{"compound": "ScIn2Al3N6", "space_group": "Cm", "system": "Cd substituting for Al (site 2 of 3), 1 in 9", "method": "PET-OMat-S (machine-learned potential)", "ΔE_sub [eV]": 4.80}
{"compound": "LaCoPbGeSi", "space_group": "#44", "method": "r²SCAN", "mean atomic volume [Å³ per atom]": 20.6}
{"compound": "Ba3Pd2Ga2", "space_group": "#71", "system": "(100) facet, 10.9 Å film", "method": "HSE", "remark": "doubtful: it includes the strain energy of another functional's geometry", "surface formation energy [J m⁻²]": 0.55}
{"compound": "Ga7As6Sb", "space_group": "#119", "system": "neutral Ga vacancy (site 4 of 4), 28-atom cell", "method": "HSE", "theoretical widest DOS gap near the Fermi level E_F [eV]": 0.822, "theoretical HOMO-LUMO energy gap ΔE_HL [eV]": 0.000}
{"compound": "CoOsF6", "space_group": "#148", "system": "(11-20) facet, 5.2 Å film", "method": "LDA+U", "theoretical bandgap energy [eV]": 0.49}
{"compound": "BaPd2PSb", "space_group": "#69", "system": "P-site S, 1 in 6", "method": "r²SCAN", "mean density of states in a window of roughly ±0.4 eV centred on E_F [states/eV per atom]": 0.401}
{"compound": "Al2BPAs2", "space_group": "#156", "method": "GGA-PBEsol", "length of lattice vector a [Å]": 3.737, "c lattice constant [Å]": 9.401, "crystallographic density D_x [g/cm^3]": 3.587, "average nearest-neighbor distance [Å]": 2.246, "smallest interatomic separation [Å]": 2.068}
{"compound": "Hg4SeTe3", "space_group": "#115", "system": "Se-site P, 1 in 4", "method": "r²SCAN", "length of lattice vector a [Å]": 4.571, "c lattice constant [Å]": 12.90, "average of the 4 shortest interatomic distances from the doping site [Å]": 2.486, "relative variation of the volume per atom [%]": -1.279}